First-principles data

According to HSE06, a-SiO<sub>2</sub>/a-InGaZnO<sub>4</sub> interface with a nearby oxygen vacancy (mixed Ga/In/Zn coordination (1/1/1), 6.4 Å inside a-InGaZnO<sub>4</sub> from interface 1) (remark: one site in one model; one charge is only metastable; the glass itself may hold the carrier; a nearby site is lower; a lower state of another sort isn't counted; a lower structure may be missing; this method missed its lab check) has a (+2/+1) charge transition level above the VBM of amorphous InGaZnO<sub>4</sub> of 3.10 eV, an E<sub>CBM</sub>(a-InGaZnO<sub>4</sub>) − ε(+2/+1) of -0.48 eV, a (+2/+1) charge transition level above the VBM of amorphous SiO<sub>2</sub> of 3.46 eV, an E<sub>CBM</sub>(a-SiO<sub>2</sub>) − ε(+2/+1) of 4.01 eV, a (+2/0) charge transition level above the VBM of amorphous InGaZnO<sub>4</sub> of 2.64 eV and an E<sub>CBM</sub>(a-InGaZnO<sub>4</sub>) − ε(+2/0) of -0.02 eV.